Calculated properties

* ordered Sc0.5In0.5N (P-4m2), -1% biaxial strain parallel to (001): LDA energy relative to the unstrained structure 1.281 meV/atom, average of the two in-plane principal stresses (tension taken as positive) -1.431 GPa